First-principles data

FePt$_4$Ni$_7$ (space group P$\bar{1}$) by DFT (PBEsol) -> net magnetic moment 0.73 μB per atom
FeNi$_2$Pt$_4$ (space group Immm) by SevenNet-0 (machine-learned potential) -> formation energy -0.10 eV per atom
K2AgAuS2 (space group C2/m), (010) surface, 6.3 Å film by HISS (remark: doubtful: it includes the strain energy of another functional's geometry) -> surface energy 0.17 J/m²
Mg$_{14}$GaSn (space group P$\bar{6}$m2), Mg$_{i}^{0}$ center, 32-site supercell by HISS -> density of states within about 0.4 eV of the Fermi level 0.332 states/eV per atom